Calculated properties

bixbyite In2O3 [Ia-3], C on O's site next to a vacancy of O, charge +1, spin 1/2, about C1 symmetry, nucleus: In with 5 O at 2.18 to 2.26 Å and 1 C at 2.21 Å, 2.21 Å from the atom with the most spin / PBEsol on HSE06 geometries (remark: this charge is never the stable one) / ¹¹⁵In nuclear quadrupole coupling constant: -190 MHz / net spin within the atom's Voronoi cell: 0.008 electrons
InGaZnO4 (IGZO) [P2/m, monoclinic], pair made of an indium vacancy and a tin-on-indium substitution (VIn–SnIn), Ga and Zn ordered in rows, charge -1, spin 1/2, on the In site with 6 O at a mean 2.19 Å and the In site with 6 O at a mean 2.19 Å, about C1 symmetry, nucleus: In with 6 O at 2.14 to 2.22 Å, 5.07 Å from the atom with the most spin / r2SCAN on HSE06 geometries (remark: the sign means little, as η is near 1) / ¹¹⁵In nuclear quadrupole coupling constant: 149 MHz